First-principles data

crystal & symmetry & case & method & remark & highest phonon wavenumber at q = 0 (without LO–TO splitting) [cm-1] \\
\hline
TiAuIn$_2$ & No. 123 & -2.4% [001] uniaxial strain & DFT-PBEsol & without LO-TO splitting & 231 \\
Sc$_2$CuGa & No. 123 & - & DFT-PBEsol & without LO-TO splitting & 270 \\